Mo4Co3AlNb8 (Pm-3m, No. 221) by MACE-MPA-0 (machine-learned potential) -> bulk modulus K 205 GPa